Calculated properties

We ran r2SCAN on tetragonal Ti3Ni4Sb4(001) (I-42m, No. 121) (outermost layer 2 Ni, subsurface Sb, from the bulk band edges) and found that its EA is 3.71 eV.
We ran HSE06 on the (102) surface of Ag2GaAlSe4 (I-4) (ending in Se over Ag2GaAlSe2, from the bulk band edges) and found that its EA is 4.33 eV.
When monoclinic Ba(N3)2(011) (P2_1/m, No. 11) (outermost layer 4 N, subsurface N, from the bulk band edges) is calculated with r2SCAN, the EA is 2.05 eV.
When rhombohedral Cu3VSeS3(0001) (R3m, No. 160) (outermost layer V, subsurface SeS3, from the bulk band edges) is calculated with HSE06, the EA is 2.53 eV.
We ran r2SCAN on tetragonal AgTaO3(100) (outermost layer O, subsurface AgTaO, from the bulk band edges) and found that its EA is 4.29 eV.
We ran r2SCAN on the (11-20) surface of Cs3NaMo2O8 (P-3m1) (ending in 2 O over Cs3NaMo2O4, from the bulk band edges) and found that its EA is 1.97 eV.
We ran HSE06 on the (11-20) surface of WO3 (R-3c) (ending in half a plane of W over O, from the bulk band edges) and found that its EA is 7.10 eV. In the lab, WO3 (P21/c) shows an electron affinity of 6.4 eV.
When monoclinic MnSe2O5(110) (C2/c, No. 15) (outermost layer Se, subsurface O, from the bulk band edges) is calculated with HSE06, the EA is 2.14 eV.